1. a-Ga-Zn-O (cation ratio Ga:Zn = 2:1), O atom (of a hydroxyl; neighbours Zn at 2.03 Å (which has 4 O), Ga at 2.09 Å (5 O), Zn at 2.09 Å (4 O); H at 0.973 Å; 0.97 Å from the defect) at interstitial H (charge +1; as a hydroxyl; nearest metals Ga at 2.3 Å, Zn at 2.5 Å, Zn at 2.5 Å, Ga at 2.9 Å and Ga at 3.1 Å), 1 eV broadening applied, energy calibrant: measured ZnO peak: r2SCAN with half a core hole (remark: not checked against measurements; a learned potential made the glass) O K-edge absorption cross section at the 1st of 4 peaks 1.32 Mb, oxygen K-edge photoabsorption cross section at peak 2 of 4 1.19 Mb, absolute height of the 3rd of 4 oxygen K-edge absorption peaks 0.61 Mb, O K-edge absorption cross section at the 4th of 4 peaks 0.58 Mb
2. a-In-Ga-O (cation ratio In:Ga = 1:2), O atom (neighbours Ga at 1.85 Å (which has 4 O), Ga at 1.92 Å (4 O), In at 2.11 Å (5 O); 2.26 Å from the defect) at an O vacancy (charge +2; the missing O was bonded to 1 In and 2 Ga; nearest metals Ga at 2.0 Å, Ga at 2.3 Å, In at 2.5 Å, Ga at 2.9 Å and Ga at 3.1 Å), 1 eV broadening applied, energy calibrant: measured ZnO peak: r2SCAN with half a core hole (remark: not checked against measurements; a learned potential made the glass) O K-edge absorption cross section at the 1st of 2 peaks 1.02 Mb, oxygen K-edge photoabsorption cross section at peak 2 of 2 1.33 Mb
3. amorphous Ga-Zn oxide (Ga:Zn = 1:1), O atom (neighbours Ga at 1.85 Å (which has 4 O), Zn at 1.93 Å (4 O), Zn at 2.09 Å (3 O), Zn at 2.13 Å (3 O); 3.22 Å from the defect) at an O vacancy (charge 0; the missing O was bonded to 1 Ga and 3 Zn; nearest metals Zn at 1.5 Å, Zn at 1.6 Å, Zn at 1.9 Å, Ga at 1.9 Å and Zn at 3.7 Å), 1 eV broadening, energy scale calibrated to ZnO's measured peak: r2SCAN with half a core hole (remark: not checked against measurements; a learned potential made the glass) O K-edge absorption cross section at the 1st of 3 peaks 0.78 Mb, oxygen K-edge photoabsorption cross section at peak 2 of 3 1.39 Mb, absolute height of the 3rd of 3 oxygen K-edge absorption peaks 0.71 Mb
4. a-Ga-Zn-O (cation ratio Ga:Zn = 1:2), O atom (neighbours Ga at 1.89 Å (which has 4 O), Ga at 1.92 Å (4 O), Zn at 2.04 Å (4 O), Zn at 2.06 Å (4 O)), undefected host, quenched structure no. 3, broadening width 1 eV, energies corrected to reproduce the experimental peak in ZnO: r2SCAN with a full core hole (remark: not checked against measurements; a learned potential made the glass) O K-edge peak absorption cross section (single peak) 1.47 Mb
5. amorphous In-Ga-Zn-O (In:Ga:Zn = 1:4:1), O atom (neighbours Ga at 1.86 Å (which has 4 O), Ga at 1.97 Å (5 O), In at 2.06 Å (5 O)), undefected host, quenched structure no. 3, broadening width 1 eV, energies corrected to reproduce the experimental peak in ZnO: r2SCAN with a full core hole (remark: not checked against measurements; a learned potential made the glass) O K-edge peak absorption cross section (single peak) 1.17 Mb
6. amorphous InGaZnO4 of low density (5.53 g/cm³), O atom (neighbours Ga at 1.91 Å (which has 5 O), Zn at 2.01 Å (4 O), Zn at 2.03 Å (4 O), Zn at 2.19 Å (5 O)), defect-free, quenched sample 5, 1 eV broadening, energy scale calibrated to ZnO's measured peak: r2SCAN with half a core hole (remark: not checked against measurements; a learned potential made the glass) O K-edge absorption cross section at the 1st of 5 peaks 1.30 Mb, oxygen K-edge photoabsorption cross section at peak 2 of 5 1.21 Mb, absolute height of the 3rd of 5 oxygen K-edge absorption peaks 0.74 Mb, O K-edge absorption cross section at the 4th of 5 peaks 0.48 Mb, O K-edge absorption cross section at the 5th of 5 peaks 0.46 Mb
7. a-In-Zn-O (cation ratio In:Zn = 1:1), O atom (neighbours Zn at 1.93 Å (which has 4 O), Zn at 1.97 Å (4 O), In at 2.11 Å (6 O), Zn at 2.11 Å (4 O)), undefected host, quenched structure no. 5, broadening width 1 eV, energies corrected to reproduce the experimental peak in ZnO: LAK with a full core hole on r2SCAN geometries (remark: not checked against measurements; a learned potential made the glass) O K-edge peak absorption cross section (single peak) 1.01 Mb
8. a-In-Zn-O (cation ratio In:Zn = 2:1), O atom (neighbours In at 2.08 Å (which has 6 O), In at 2.12 Å (5 O), In at 2.14 Å (5 O)), undefected host, quenched structure no. 4, broadening width 1 eV, energies corrected to reproduce the experimental peak in ZnO: LAK with a full core hole on r2SCAN geometries (remark: not checked against measurements; a learned potential made the glass) O K-edge absorption cross section at the 1st of 2 peaks 1.03 Mb, oxygen K-edge photoabsorption cross section at peak 2 of 2 0.65 Mb